surface decomposition of C$_2$H$_4$* to CH$_2$CH* + H* on the Si termination of CoSi$_2$(111) | RPBE//rev-vdW-DF2 | activation barrier relative to the adsorbed reactant: 0.95 eV | TS energy vs. gas-phase reactant: 0.84 eV
reaction Hf(N(CH3)2)2N* → Hf(N(CH3)2)N* + N(CH3)2* on Hf/N-terminated HfN(100) | optB88-vdW//rev-vdW-DF2 (remark: the same calculation in rev-vdW-DF2 missed its lab check; the saddle has no imaginary mode on a rigid slab; the program warned about an electronic state) | activation barrier relative to the adsorbed reactant: 1.39 eV